intermetallic Nb$_{3}$MoRu$_{2}$ (space group P4/mmm); GGA-PBEsol; C44 77.96 GPa; VRH Poisson's ratio 0.358; longitudinal sound velocity v$_{l}$ (polycrystalline) 5.875 km s⁻¹; polycrystalline shear wave velocity 2.765 km s⁻¹; θ$_{D}$ from elastic constants 369.6 K
BiZn$_{2}$SbO$_{6}$ (space group R$\bar{3}$); GGA-PBEsol; cell volume per atom 13 Å³ per atom
strontium calcium iodide (SrCaI$_{4}$) (space group P2/m), -2% (100) biaxial strain; HSE06+BSE; refractive index at λ = 589 nm from the Bethe–Salpeter equation 2.139
calcium mercury bromide (CaHgBr$_{2}$) (space group R$\bar{3}$m); LDA; average electron effective mass 0.95 m_e